{"formula": "3C-SiC (F-43m) containing 1.5×10²¹ cm⁻³ of substitutional Al_C (3.12% of the C sublattice)", "case": "without spin-orbit coupling, periodic arrangement of neutral dopant atoms, undoped bulk r2SCAN cell dimensions", "xc": "TASK on r2SCAN geometries", "remark": "not checked against measurements", "shift of the conduction band minimum on doping, referenced to the host atomic cores [eV]": 0.025, "spectral weight PKm(k) of the conduction band edge state [%]": 95, "Al-projected weight of the conduction-band edge [%]": 2.8, "CBM exchange splitting ΔEex (minority − majority) [eV]": 0.029}
{"formula": "R3m InGaZnO4 with 25% of the Zn atoms replaced by Zr (3.1×10²¹ cm⁻³)", "case": "layered Ga/Zn ordering, periodically repeated neutral impurities, r2SCAN lattice of the pure host crystal, spin-orbit coupling not included", "xc": "r2SCAN", "remark": "not checked against measurements", "shift of the conduction band minimum on doping, referenced to the host atomic cores [eV]": -0.125, "spectral weight PKm(k) of the conduction band edge state [%]": 95, "Zr-projected weight of the conduction-band edge [%]": 1.5}
{"formula": "P63mc phase of GaN incorporating 2.7×10²¹ Zn atoms per cm³ in place of 6.25% of its Ga atoms", "case": "without spin-orbit coupling, periodic arrangement of neutral dopant atoms, undoped bulk r2SCAN cell dimensions", "xc": "HSE06 on r2SCAN geometries", "remark": "not checked against measurements; its carriers are neither clearly free nor bound", "shift of the conduction band minimum on doping, referenced to the host atomic cores [eV]": 0.094, "spectral weight PKm(k) of the conduction band edge state [%]": 99, "Zn-projected weight of the conduction-band edge [%]": 1.5, "CBM exchange splitting ΔEex (minority − majority) [eV]": 0.027}
{"formula": "heavily B-doped 4H-SiC (P6_3mc) with 6.25% substitution on the C sublattice (3.0×10²¹ cm⁻³)", "case": "periodic neutral impurity centers of 3m symmetry, pseudo-cubic site with a first shell of 4 Si, pristine r2SCAN lattice vectors, non-SOC calculation", "xc": "r2SCAN", "remark": "not checked against measurements; another form is close in energy, and other methods may prefer it; its carriers are neither clearly free nor bound", "shift of the conduction band minimum on doping, referenced to the host atomic cores [eV]": 0.155, "spectral weight PKm(k) of the conduction band edge state [%]": 98, "B-projected weight of the conduction-band edge [%]": 2.2, "CBM exchange splitting ΔEex (minority − majority) [eV]": 0.018}